HfSe4Ta (P2/m), nanosheet, 1-layer
functional: PBE+D3(BJ)
E_form: -0.92 eV atom⁻¹

VZr3 (Fm-3m)
functional: PBEsol
remark: doubtful: it includes the strain energy of another functional's geometry
E_form: 0.20 eV atom⁻¹

GaInSe2 (R3m), nanosheet, 1-layer
functional: PET-MAD-S 1.6+D3(BJ) (machine-learned potential)
E_form: -0.59 eV atom⁻¹

N3OV4 (Pm-3m)
functional: LDA
E_form: -1.55 eV atom⁻¹

ZrHfCN (I-4m2)
functional: WC
remark: doubtful: it includes the strain energy of another functional's geometry
E_form: -1.66 eV atom⁻¹

SSe3Sn2 (Pc), nanosheet, 1-layer
functional: rev-vdW-DF2
E_form: -0.30 eV atom⁻¹

CoPt2Si6 (Immm)
functional: PET-OMat-S (machine-learned potential)
E_form: -0.45 eV atom⁻¹

Ge11Si4Sn (Pm)
functional: LDA
E_form: 0.04 eV atom⁻¹